Calculated properties

r²SCAN gives AsPO5 (P212121) a theoretical density of 3.92 g cm⁻³, an E_hull (compound itself excluded from the hull) of -76 meV/atom and an atomisation energy per atom of 4.67 eV atom⁻¹.